First-principles data

Pmmn Cu3Al(100) under a thin melt-quenched TiN layer, layer of 43 atoms per nm², mean of 2 samples, 92 Å² surface cell, with the a axis shorter than b by r2SCAN + Boltzmann transport (remark: this method missed its lab check on pure metals; a learned potential made the layer; so thin a layer can crystallize, which makes the result depend on the cell) => diffuse scattering fraction 1 - p (0 for specular scattering) 0.934, direction-averaged (ρ − ρ_bulk)·d per surface of a thick film 15.62 μΩ cm nm, surface-scattering contribution to the resistivity–thickness product per surface, thick-film limit, current along [001] 14.31 μΩ cm nm, surface-scattering contribution to the resistivity–thickness product per surface, thick-film limit, current along [010] 16.93 μΩ cm nm
Al-terminated θ-CuAl2(100) with 15.6 O atoms per nm², deposited at random and annealed, sample mean, N = 2, first interlayer spacing as cut 1.09 Å to the next (Al) layer, 115 Å² per surface cell by r2SCAN + Boltzmann transport (remark: this method missed its lab check on pure metals; the bare face reconstructs in this cell) => diffuse scattering fraction 1 - p (0 for specular scattering) 0.714, direction-averaged (ρ − ρ_bulk)·d per surface of a thick film 10.41 μΩ cm nm, surface-scattering contribution to the resistivity–thickness product per surface, thick-film limit, current along [001] 9.55 μΩ cm nm, surface-scattering contribution to the resistivity–thickness product per surface, thick-film limit, current along [010] 11.28 μΩ cm nm
C49 HfSi2(001) with a flat, clean surface, 1×1 surface unit cell by PBEsol + spin-orbit coupling + Boltzmann transport (remark: the same calculation in r2SCAN missed its lab check on pure metals) => diffuse scattering fraction 1 - p (0 for specular scattering) 0.286, direction-averaged (ρ − ρ_bulk)·d per surface of a thick film 18.17 μΩ cm nm, surface-scattering contribution to the resistivity–thickness product per surface, thick-film limit, current along [100] 20.94 μΩ cm nm, surface-scattering contribution to the resistivity–thickness product per surface, thick-film limit, current along [010] 15.36 μΩ cm nm, diffuse scattering fraction 1 - p before relaxation (0 for specular scattering) 0.277, resistivity increase due to surface scattering times film thickness, per surface, for thick films with specularity set to zero 63.52 μΩ cm nm
CsCl-type RhAl(110) with one adsorbed N atom per cell, 100 Å² surface cell by PBEsol + Boltzmann transport (remark: the same calculation in r2SCAN missed its lab check on pure metals; a wider cell would probably scatter more) => diffuse scattering fraction 1 - p (0 for specular scattering) 0.290, direction-averaged (ρ − ρ_bulk)·d per surface of a thick film 8.04 μΩ cm nm, surface-scattering contribution to the resistivity–thickness product per surface, thick-film limit, current along [001] 7.84 μΩ cm nm, surface-scattering contribution to the resistivity–thickness product per surface, thick-film limit, current along [11̄0] 8.19 μΩ cm nm, diffuse scattering cross section per defect 18.9 Å², Δ(ρt)/nd with nd in nm⁻² (clean surface as reference) 5.23 μΩ cm nm
CsCl-structured IrAl(110) with 1 S adatom/cell, slab cell with in-plane area A = 101 Å^2 by LAK + Boltzmann transport (remark: the same calculation in r2SCAN missed its lab check on pure metals; a wider cell would probably scatter more) => diffuse scattering fraction 1 - p (0 for specular scattering) 0.343, direction-averaged (ρ − ρ_bulk)·d per surface of a thick film 16.72 μΩ cm nm, surface-scattering contribution to the resistivity–thickness product per surface, thick-film limit, current along [001] 6.56 μΩ cm nm, surface-scattering contribution to the resistivity–thickness product per surface, thick-film limit, current along [11̄0] 27.20 μΩ cm nm, diffuse scattering cross section per defect 5.7 Å², Δ(ρt)/nd with nd in nm⁻² (clean surface as reference) 2.80 μΩ cm nm
fcc Ir(100) with one adsorbed H atom per cell, 118 Å² surface cell by PBEsol + spin-orbit coupling + Boltzmann transport (remark: the same calculation in r2SCAN missed its lab check) => diffuse scattering fraction 1 - p (0 for specular scattering) 0.325, (ρ − ρ_bulk)·d per surface of a thick film 2.50 μΩ cm nm, diffuse scattering cross section per defect 6.7 Å², Δ(ρt)/nd with nd in nm⁻² (clean surface as reference) 0.51 μΩ cm nm
fcc iridium (111) surface beneath a thin melt-quenched layer of SiC, surface cell of 102 Å², layer of 45 atoms/nm², ensemble average over 2 samples by LAK + Boltzmann transport (remark: the same calculation in r2SCAN missed its lab check; a learned potential made the layer) => diffuse scattering fraction 1 - p (0 for specular scattering) 0.736, (ρ − ρ_bulk)·d per surface of a thick film 4.35 μΩ cm nm
P-3m1 Pt2Al3(01-12) with one adsorbed N atom per cell, 151 Å² surface cell by PBEsol + Boltzmann transport (remark: the same calculation in r2SCAN missed its lab check on pure metals) => diffuse scattering fraction 1 - p (0 for specular scattering) 0.720, direction-averaged (ρ − ρ_bulk)·d per surface of a thick film 20.56 μΩ cm nm, surface-scattering contribution to the resistivity–thickness product per surface, thick-film limit, current along [21̄1̄0] 14.14 μΩ cm nm, surface-scattering contribution to the resistivity–thickness product per surface, thick-film limit, current along [011̄1̄] 27.09 μΩ cm nm, diffuse scattering cross section per defect 30.8 Å², Δ(ρt)/nd with nd in nm⁻² (clean surface as reference) 8.79 μΩ cm nm
P63/mmc Al3Ir(11-20) with a flat, clean surface, primitive surface cell by PBEsol + spin-orbit coupling + Boltzmann transport (remark: the same calculation in r2SCAN missed its lab check on pure metals) => diffuse scattering fraction 1 - p (0 for specular scattering) 0.348, direction-averaged (ρ − ρ_bulk)·d per surface of a thick film 14.71 μΩ cm nm, surface-scattering contribution to the resistivity–thickness product per surface, thick-film limit, current along [11̄00] 27.35 μΩ cm nm, surface-scattering contribution to the resistivity–thickness product per surface, thick-film limit, current along [0001] 2.11 μΩ cm nm, diffuse scattering fraction 1 - p before relaxation (0 for specular scattering) 0.482, resistivity increase due to surface scattering times film thickness, per surface, for thick films with specularity set to zero 42.26 μΩ cm nm
hcp ruthenium (0001) surface beneath a thin melt-quenched layer of SiC, surface cell of 101 Å², layer of 43 atoms/nm², ensemble average over 2 samples by r2SCAN + Boltzmann transport (remark: this method missed its lab check; a learned potential made the layer) => diffuse scattering fraction 1 - p (0 for specular scattering) 0.613, (ρ − ρ_bulk)·d per surface of a thick film 4.38 μΩ cm nm
fluorite CoSi2(110) with 8.3 O atoms per nm², deposited at random and annealed, sample-averaged (N = 2), 120 Å² surface area per cell by r2SCAN + Boltzmann transport (remark: this method missed its lab check on pure metals; the bare face reconstructs in this cell) => diffuse scattering fraction 1 - p (0 for specular scattering) 0.818, direction-averaged (ρ − ρ_bulk)·d per surface of a thick film 14.19 μΩ cm nm, surface-scattering contribution to the resistivity–thickness product per surface, thick-film limit, current along [11̄0] 15.43 μΩ cm nm, surface-scattering contribution to the resistivity–thickness product per surface, thick-film limit, current along [001] 12.94 μΩ cm nm
hexagonal close-packed Ru(112̄0) with one Ta adsorbate per cell, slab cell with in-plane area A = 80 Å^2 by LAK + Boltzmann transport (remark: the same calculation in r2SCAN missed its lab check) => diffuse scattering fraction 1 - p (0 for specular scattering) 0.781, direction-averaged (ρ − ρ_bulk)·d per surface of a thick film 6.00 μΩ cm nm, surface-scattering contribution to the resistivity–thickness product per surface, thick-film limit, current along [0001] 3.30 μΩ cm nm, surface-scattering contribution to the resistivity–thickness product per surface, thick-film limit, current along [11̄00] 8.69 μΩ cm nm, diffuse scattering cross section per defect 10.8 Å², Δ(ρt)/nd with nd in nm⁻² (clean surface as reference) 0.83 μΩ cm nm
single H atom adsorbed on the fcc Rh(110) surface in each periodic cell, slab cell with in-plane area A = 123 Å^2 by r2SCAN + Boltzmann transport (remark: this method missed its lab check) => diffuse scattering fraction 1 - p (0 for specular scattering) 0.526, direction-averaged (ρ − ρ_bulk)·d per surface of a thick film 3.14 μΩ cm nm, surface-scattering contribution to the resistivity–thickness product per surface, thick-film limit, current along [11̄0] 2.44 μΩ cm nm, surface-scattering contribution to the resistivity–thickness product per surface, thick-film limit, current along [001] 3.84 μΩ cm nm, diffuse scattering cross section per defect 2.2 Å², Δ(ρt)/nd with nd in nm⁻² (clean surface as reference) 0.13 μΩ cm nm
hcp ruthenium (101̄0) surface beneath a thin melt-quenched layer of SiO₂, overlayer: 39 atoms/nm², samples averaged: 2, as-cut top interlayer distance: 0.78 Å, surface cell: 92 Å² by PBEsol + Boltzmann transport (remark: the same calculation in r2SCAN missed its lab check; a learned potential made the layer) => diffuse scattering fraction 1 - p (0 for specular scattering) 0.807, direction-averaged (ρ − ρ_bulk)·d per surface of a thick film 5.47 μΩ cm nm, surface-scattering contribution to the resistivity–thickness product per surface, thick-film limit, current along [12̄10] 7.15 μΩ cm nm, surface-scattering contribution to the resistivity–thickness product per surface, thick-film limit, current along [0001] 3.79 μΩ cm nm
bcc Mo(111) roughened by 0.5 monolayer of its own atoms on random lattice sites, sample-averaged (N = 2), 155 Å² surface area per cell by r2SCAN + Boltzmann transport (remark: this method missed its lab check) => diffuse scattering fraction 1 - p (0 for specular scattering) 0.859, (ρ − ρ_bulk)·d per surface of a thick film 9.92 μΩ cm nm
fluorite PtAl2(110) with a flat, clean surface, 1×1 surface unit cell by LAK + Boltzmann transport (remark: the same calculation in r2SCAN missed its lab check on pure metals) => diffuse scattering fraction 1 - p (0 for specular scattering) 0.353, direction-averaged (ρ − ρ_bulk)·d per surface of a thick film 5.14 μΩ cm nm, surface-scattering contribution to the resistivity–thickness product per surface, thick-film limit, current along [11̄0] 4.04 μΩ cm nm, surface-scattering contribution to the resistivity–thickness product per surface, thick-film limit, current along [001] 6.26 μΩ cm nm, diffuse scattering fraction 1 - p before relaxation (0 for specular scattering) 0.260, resistivity increase due to surface scattering times film thickness, per surface, for thick films with specularity set to zero 14.56 μΩ cm nm